DFT results

a shorted capacitor of polar (Pca21) Hf0.5Zr0.5O2 (001) between Mo(110) electrodes, 8 cation planes thick, ordered alloy, bcc Mo strained to fit the film, abrupt single-domain model, polarization counted from cubic fluorite, with V in place of all the outermost cations and 1/2 O added for each outermost cation at its top interface by spin-polarized r2SCAN+rVV10 on geometries relaxed without spin (remark: not checked against measurements) => energy difference between polarization states (up minus down) -0.86 J m-2
H-transfer step from adsorbed CNC(CH3)NC to the Ni(111) surface, CNC(CH3)NC* → CNC(CH2)NC* + H* by r2SCAN+rVV10//rev-vdW-DF2 (remark: the same calculation in rev-vdW-DF2 missed its lab check) => activation barrier relative to the adsorbed reactant 1.79 eV